{"formula": "ordered In0.25Ga0.25Al0.5P", "sg": "R3m, rhombohedral", "xc": "SevenNet-l3i5 (machine-learned potential)", "volume [Å³/atom]": 22.1}